DFT results

1. initially bare cubic TaN(100), then modified (N replaced by 3 Cl: 2.6 per nm²), recoil ejection of Cl from the surface, 4.493 eV Cl recoil perpendicular to and away from the surface, outermost site, 1 Cl–Ta surface bond, cell area 0.77 nm², 0 K, one run: r²SCAN molecular dynamics max. Cl restoring force 2.55 eV/Å, upward displacement of the Cl atom at maximum force 0.50 Å, polar angle of the outgoing velocity as the Cl comes free 5 deg, in-plane kinetic energy of Cl on leaving the surface 0.01 eV, kinetic energy of the substrate when Cl clears the surface 0.20 eV, greatest atomic displacement in the substrate at the instant the recoiling Cl escapes 0.10 Å